Computed values

Crystal & Symmetry & System & Method & Remark & Result \\
\hline
monoclinic Rb2OsF2Br4 & C2/m, no. 12 & S incorporated on the F sublattice, 1 of 8 replaced & r²SCAN & - & substitution energy 3.19 eV \\
monoclinic TaV3N3 & C2/m, no. 12 & - & GGA-PBEsol & - & volume 9.9 Å³/atom \\
monoclinic NaTl3Cu4Te2O12 & C2/m, no. 12 & In incorporated on the Tl sublattice (site 2 of 2), 1 of 6 replaced & r²SCAN & not the ground state & net spin moment of the cell 8 μB; largest spin moment on one atom 0.660 μB \\
trigonal Hf3S4Se2 & P31m, no. 157 & nanosheet, 4-layer & rVV10 & - & ionization energy 6.12 eV \\
tetragonal Zr4CoPt & P4/mcc, no. 124 & (101) face, 6.2 Å thin film & HSE & - & calculated band gap 0.00 eV \\
rhombohedral Mg3Sc6O & R-3m, no. 166 & neutral vacancy on the Sc sublattice (site 2 of 2), 40 atoms per supercell & r²SCAN+rVV10 & - & density of states within about 0.4 eV of the Fermi level 1.152 states/eV per atom \\
orthorhombic Pd3Sb2 & Ibam, no. 72 & (010) face, 10.9 Å thin film & r²SCAN+rVV10 & - & density of states within about 0.2 eV of the Fermi level 0.450 states/eV per atom \\
Cr2Pd9Sb & P4/mmm & neutral Sb-on-Pd antisite (site 1 of 4), 24-atom cell, from the pure elements & AM05 & doubtful: it includes the strain energy of another functional's geometry & formation energy 1.96 eV \\
rhombohedral MnS2 & R-3m, no. 166 & nanosheet, 3-layer & rMS-RPBEl & - & work function 5.49 eV \\
orthorhombic Li2CuPS4 & Aem2, no. 39 & - & GGA-PBEsol & doubtful & hole mass (harmonic mean over directions) 1.173 m_e \\
HfZr2S3Se3 & - & nanosheet & GGA-PBEsol & - & electron affinity 5.16 eV \\
Cu2Te & Cmcm & sheet, 1 layer & rVV10 & doubtful & cleavage energy 0.70 J/m2 \\
Fe4Ni5PtCu2 & I4/mmm & - & GGA-PBEsol & - & density 10.32 g/cm³; mean distance to the nearest neighbour 2.471 Å; lattice constant a 3.575 Å; lattice constant c 21.11 Å; mean distance from Ni to its 12 nearest neighbours 2.505 Å; mean distance from Pt to its 12 nearest neighbours 2.565 Å \\
tetragonal ZrNi2Si2 & P4/nmm, no. 129 & (100) face, 5.7 Å thin film & GGA-PBEsol & - & surface energy 2.20 J/m2 \\
hexagonal FeCo4Pt & P6/mmm, no. 191 & (10-10) face, 6.9 Å thin film & HSE & - & net magnetic moment 1.91 μB/atom \\
hexagonal Ir3Co & P-6m2, no. 187 & (11-20) face, 6.7 Å thin film & optB88-vdW & - & density of states within about 0.2 eV of the Fermi level 1.630 states/eV per atom; spin polarisation near the Fermi level -11.92 %; largest spin moment on one atom 1.710 μB \\
triclinic Mg2Al3GaS4Se4 & P1, no. 1 & - & GGA-PBEsol & - & transverse speed of sound in a polycrystal 2.456 km/s; elastic Debye temperature 284.7 K \\
trirutile MgTa2O6 & - & Pt incorporated on the Mg sublattice, 1 of 4 replaced & HSE & - & substitution energy 6.93 eV \\
AgBS2 & R3c & - & GGA-PBEsol & - & elastic constant C13 28.84 GPa; elastic constant C33 25.69 GPa; elastic constant C44 5.99 GPa; median energy of the optical transitions 5.325 eV; Poisson's ratio (Hill average) 0.376 \\
rhombohedral In4PAs3 & R-3m, no. 166 & (11-20) face, 5.9 Å thin film & GGA-PBEsol & - & work function 4.62 eV \\
HfWSi & Pnma & Zn substituting for Si, 1 in 8 & HSE & - & substitution energy 1.59 eV \\
RbInP & C2/m & (010) surface, 8.3 Å film & r²SCAN+rVV10+SOC & - & surface energy 0.62 J/m2 \\
K4Sc2In2PO7 & P1 & middle pair & DFT-LDA & - & calculated widest gap near the Fermi level 1.332 eV; calculated gap between filled and empty levels 1.332 eV \\
rhombohedral CdCN2 & R-3m, no. 166 & Fe incorporated on the Cd sublattice, 1 of 13 replaced & r²SCAN & doubtful: the run may have ended in a false, metastable or unconverged electronic or spin state & substitution energy 0.74 eV \\
tetragonal NbSn2 & I4/mmm, no. 139 & (100) face, 7.3 Å thin film & HSE & doubtful: it includes the strain energy of another functional's geometry & surface energy 1.48 J/m2 \\
triclinic Ba2AlSiP & P-1, no. 2 & neutral vacancy on the Ba sublattice (14-fold site), 30 atoms per supercell & GGA-PBEsol & - & mean outward shift of the defect site's first shell of neighbours -0.071 Å; largest shift of a host atom 0.333 Å \\
tetragonal IrPt & P4/nmm, no. 129 & - & r²SCAN & - & density of states within about 0.4 eV of the Fermi level 1.093 states/eV per atom \\
tetragonal Nb5S4 & I4/m, no. 87 & (101) face, 12.5 Å thin film & AM05 & - & work function 3.34 eV \\
FeCoNi3 & R3m & (11-20) surface, 4.9 Å film & GGA-PBEsol & - & net magnetic moment 1.34 μB/atom \\
triclinic Nb12Al13Co & P1, no. 1 & pair in the middle configuration & HSE & doubtful: it includes the strain energy of another functional's geometry & interaction energy of the pair (negative for attraction) 0.400 eV \\
orthorhombic Co3NiCu4 & Fmm2, no. 42 & - & r²SCAN & - & formation energy 0.14 eV/atom \\
orthorhombic Sr2GeSe4 & Ama2, no. 40 & P incorporated on the Se sublattice (3-fold site), 1 of 16 replaced & r²SCAN+D3(BJ) & - & net spin moment of the cell 1 μB; largest spin moment on one atom 0.422 μB \\